Simulation summary

an α-In2Se3-type monolayer of GaInSSe2 (Se-Ga-S-In-Se from the bottom), the polar form is the one with its fourfold metal below, in the reversed form with its fourfold metal above, on the polar form's lattice by r2SCAN+rVV10 (remark: not checked against measurements) -> valence band maximum at 0.33 of the way from Γ to M relative to the upper vacuum level -5.636 eV, conduction band minimum at Γ relative to the top vacuum level -3.769 eV
zirconium carbide in Fm3̄m, iridium diffusion by exchange with a vacancy, on C's site, paired with a vacancy of C by PBEsol on r2SCAN geometries (remark: the same calculation in r2SCAN missed its lab check) -> E_a for diffusion at constant c_v 2.15 eV
clean C54 TiSi₂(001) surface, surface Si atom (bonded to 2 Si and 4 Ti, and to W of the adsorbate; 0.1 Å below the adsorbate-free surface's top heavy atom) beside reacted WCl5 (split into Cl4W (on Si and Ti) and Cl (on Ti)), coverage 0.64 per nm² by RPBE ΔSCF on r2SCAN+rVV10 geometries (remark: its lab check passed, but had no case like this; the thin slab distorts; the surface is metastable, as it has a lower form; other products may be lower) -> Si 2p3/2 binding energy (referenced to the Fermi level, calibrated to one measured line) 99.34 eV, binding energy offset of the silicon 2p3/2 photoemission peak from the substrate's own peak 0.27 eV
gaseous BMe2Et, name: ethyldimethylborane by G0W0@ωB97X-D3(BJ)//ωB97X-D3(BJ) (remark: not checked against measurements) -> E_B of occupied level 11 (numbered from the HOMO, degenerate levels grouped) 20.3 eV, E_B of occupied level 12 (numbered from the HOMO, degenerate levels grouped) 22.0 eV, E_B of occupied level 13 (numbered from the HOMO, degenerate levels grouped) 22.8 eV, E_B of occupied level 14 (numbered from the HOMO, degenerate levels grouped) 24.1 eV
atomic H on the FM Ni(111) surface, the most weakly bound atom of an adsorbed layer of 14.7 H atoms/nm² (7 per cell), with the others left on the surface, most stable site by rev-vdW-DF2 -> frequency ν of the softest of the three localized H modes with the host held fixed 917 cm-1, intermediate frequency among the three frozen-host vibrational modes of the hydrogen atom 1032 cm-1, H vibrational frequency (highest of three modes, frozen lattice) 1195 cm-1
OH-terminated α-cristobalite SiO₂(101) with 4.9 single Si-OH groups per nm², band of the Si-O stretch of OH bonded to Si (mixed with the bend of OH bonded to Si; motion of the slab's own bonds; the higher in wavenumber of 2 such; 5 modes per cell) at the reacting site before the step B-O-H* + HfCl4 → B-O-HfCl3* + HCl (earlier: BCl3 binds at O-H and loses Cl as HCl, then H2O replaces the grafted group's Cl with OH, releasing HCl (twice)), 1.6 nm² cell by r2SCAN+rVV10 -> average interatomic distance in the bonds that stretch 1.620 Å, longitudinal interatomic force constant (Cartesian IFC) of the bond 27.8 eV/Å², assigned motion's contribution to the vibrational band 51 %
the reaction CH3CHCH3* → CH3CCH3* + H* on Al-terminated NiAl(100) by harmonic transition-state theory on RPBE//rev-vdW-DF2 -> log₁₀ of the forward rate constant k_f (s⁻¹) at 200 °C 0.7, log₁₀ of the forward rate constant k_f (s⁻¹) at 300 °C 2.9, log₁₀ of the forward rate constant k_f (s⁻¹) at 400 °C 4.5, lg(k_rev/s⁻¹) at 300 °C, site-normalised, unit coverages 3.4
amorphous SiO₂ film with Ru(0001) top and bottom electrodes and 1.1 × 10¹⁴ cm⁻² of extra oxygen, O atom (bonded to 1 Si at 1.57 Å and 1 La at 2.19 Å with an angle of 148°; bonded to the added La; 3.7 Å into the amorphous SiO2 from the electrode's outer plane) at La on Si's site (2.8 Å into the amorphous SiO2 from the electrode's outer plane) in a stack by LAK ΔSCF on r2SCAN geometries (remark: atoms' shifts narrowly missed their lab check; one small model of the interface; the shift's zero is unsure by a few tenths of an eV) -> O 1s core-level shift (CLS) referenced to the average binding energy 3 to 5.5 Å from the metal in amorphous SiO₂ with the defect absent -2.10 eV
Ti_4/CH₃–Si(111) (one CH₃ on each top-layer Si atom), lowest form found, unreacted with the surface by rev-vdW-DF2 (remark: the same calculation in r2SCAN+rVV10 missed its lab check; a much lower form may have been missed; rests on an intact structure that is metastable against reacting with the surface; the flat form may be barely stable, or a saddle) -> energy per atom relative to the bulk metal 2.78 eV, per-atom atomisation energy of the adsorbed cluster into gas-phase atoms, leaving the clean slab 2.61 eV
hydroxylated anatase TiO2(001), with 4.7 terminal OH per nm², surface Ti atom (bonded to 5 O, and to C of the adsorbate; 1.5 Å below the adsorbate-free surface's top heavy atom) beside intact adsorbed 1,3-dimethylimidazol-2-ylidene, coverage 0.78 per nm² by HSE06 ΔSCF on r2SCAN+rVV10 geometries (remark: the real surface's full reconstruction is left out; at best metastable, as a reacted form is lower; less sure for a transition metal in a compound) -> binding energy offset of the titanium 2p3/2 photoemission peak from the substrate's own peak -0.25 eV
amorphous mixed oxide of indium, gallium and zinc in the atomic proportions 1:1:2, Zn atom (bonded to 4 O at 1.90 to 2.05 Å) (the higher in coupling of 2 such), defect-free, quenched sample 7 by r2SCAN (remark: such values missed their lab check; a learned potential made the glass) -> ⁶⁷Zn quadrupole coupling C_Q (eQV_zz/h) 20.2 MHz, quadrupole asymmetry parameter η 0.55
4H-silicon carbide in P6₃mc, (V_Si–S_C) defect complex, 4H polytype, charge 0, spin 1, on the hexagonal site of C and the hexagonal site of Si, about Cs symmetry, nucleus: Si with 4 C at 1.83 to 1.90 Å, 1.83 Å from the atom with the most spin, mean of 2 alike by r2SCAN on HSE06 geometries -> spin density integrated over the atom's Voronoi cell -0.001 electrons
the reaction Ni(CH2CHCH2)Cp(g) + 5/2 SiH2Cl2(g) → NiSi2(s) + CpH(g) + 1/2 SiCl2(g) + 3/2 C2H2(g) + H2(g) + 4 HCl(g) by rev-vdW-DF2 (remark: this method missed its lab check, putting depositions too far uphill) -> electronic contribution to the reaction energy 5.39 eV, reaction free energy at 200 °C with each gas at 1 bar 2.18 eV, reaction free energy at 300 °C with each gas at 1 bar 1.58 eV, reaction free energy at 400 °C with each gas at 1 bar 0.98 eV
near-interface C_O plus F in an a-Al₂O₃/a-InGaZnO₄ stack, 1.2 Å into the amorphous InGaZnO4 from interface 1 by HSE06 (remark: one site in one model; includes a wider rearrangement of the stack; an unsure charge correction; its depth differs with its charge; not checked against measurements) -> E_b (positive if bound) vs. interstitial F 6.3 Å into amorphous InGaZnO₄, E_F at the valence band maximum of amorphous InGaZnO₄ 1.13 eV, E_b (positive if bound) vs. interstitial F 6.3 Å into amorphous InGaZnO₄, E_F at mid-gap of amorphous InGaZnO₄ 1.13 eV, F binding energy relative to interstitial F 6.3 Å into a-InGaZnO₄, positive if bound, E_F at the CBM of a-InGaZnO₄ 1.04 eV
ZrO₂ in the polar orthorhombic Pca2_1 phase, clamped to the polar phase's (101) plane at -1% biaxial strain, in its own lowest orientation by r2SCAN+rVV10 -> average volume per cation 33.51 Å^3, mean in-plane stress (tensile positive) -3.9 GPa
PF₃⁻ + Cr(CO)₄ fragmentation channel in DEA to gaseous Cr(CO)₄(PF₃) by ωB97M-V//ωB97X-D3(BJ) (remark: not checked against measurements) -> 0 K thermochemical threshold energy 1.85 eV